ordered Ga0.25Al0.5In0.25P0.25As0.75 (Pm, no. 6) was studied in hybrid DFT (HSE06), where its ΔE_mix vs. Pmm2 GaAl3PAs3 and Pmm2 GaIn3PAs3 equals 6.351 meV atom⁻¹.
Within HISS, ordered Ga0.25Al0.25In0.5P0.25As0.75 (Pmm2, no. 25) is found to have a ΔE_mix vs. Pmm2 GaAl3PAs3 and Pmm2 GaIn3PAs3 of 10.18 meV atom⁻¹.